[DFT-HSE06] trigonal Pb5CdSeTe5 (space group P3m1), -0.8% biaxial strain parallel to (0001): electron effective mass = 0.20 m_e
[vdW-DF-cx] Pb5GeO8 (space group P-1), +2% biaxial strain in the (001) plane, other dimensions held: electron effective mass = 1.44 m_e